Task: estimate the r2SCAN+rVV10 result for BiSb₃Te₆ (R3m, No. 160).
Answer: 6s orbital population per Bi atom (occupied states) 2.0, DOS-weighted average of E − E_VBM over occupied Bi 6s states -11.16 eV, 6p orbital population per Bi atom (occupied states) 2.6, 5s orbital population per Sb atom (occupied states) 1.9, DOS-weighted average of E − E_VBM over occupied Sb 5s states -9.10 eV and 5p orbital population per Sb atom (occupied states) 2.7

Task: estimate the r²SCAN result for Hf₂InSb₃ (P4̄m2, No. 115).
Answer: DOS at E_F 0.36 per eV per atom

Q: What does r²SCAN give for SrAu2Sn2 (P21/m)?
A: The wavelength of the dip in R(λ) is 470 nm and the reflectivity at the dip is 46 %.

Task: estimate the r²SCAN result for YMg₁₆Al₁₂ (R3m, No. 160).
Answer: mean Bader charge on yttrium atoms 1.26 e, mean Bader charge on magnesium atoms 1.35 e and mean Bader charge on aluminum atoms -1.90 e

Task: estimate the r²SCAN result for La₁₃Gd₃O₂₄ (P1, No. 1).
Answer: hull distance 10 meV atom⁻¹, cohesion energy 6.96 eV per atom and density 6.18 g/cm^3

Q: What does r²SCAN give for FePt₅ (C2/m, No. 12) (remark: metallic, and in good metals electrons carry most of the heat)?
A: The bulk-to-shear modulus ratio is 2.99, the longitudinal sound velocity is 4.36 km/s, the shear wave velocity is 2.10 km/s, the average elastic wave velocity v_m is 2.36 km/s, the T_D is 285 K and the minimum lattice thermal conductivity κ_min is 0.79 W/(m·K).

Q: What does r²SCAN give for Sc₃GaN (Pm3̄m, No. 221)?
A: The wavelength of the dip in R(λ) is 540 nm and the reflectivity at the dip is 45 %.

Q: What does r2SCAN+U+rVV10 shifted to the HSE06 gap give for VCl₂·2H₂O (C2/m, No. 12)?
A: The static index of refraction (electronic only) is 1.68, the electronic contribution to the dielectric constant is 2.84, the index of refraction at 589 nm is 1.70, the Δn(λ → ∞) is 0.101, the birefringence value (Δn) at λ = 589 nm is 0.108 and the Abbe number is 48.

Q: What does r²SCAN give for Sr2Zn4GaSi3 (P-4m2)?
A: The cell volume per atom is 19.2 Å³ per atom.

Task: estimate the r2SCAN+rVV10 result for La5Au2O2 (Fmmm).
Answer: DOS at E_F 0.57 per eV per atom

Task: estimate the r2SCAN+rVV10 result for Rb2KCdBr5 (I4/mcm).
Answer: average QTAIM atomic volume of Rb 27.1 Å^3, average QTAIM atomic volume of K 25.0 Å^3, average QTAIM atomic volume of Cd 20.3 Å^3 and average QTAIM atomic volume of Br 42.0 Å^3

Q: What does r²SCAN give for Ni₆SnSb (Pmm2, No. 25)?
A: The DOS at E_F is 0.63 per eV per atom.